Simulation summary

Crystal & Space group & Theory & Volume [A^3/atom] \\
\hline
Al2CoMn2B2 & Cmmm & PBEsol & 9.5 \\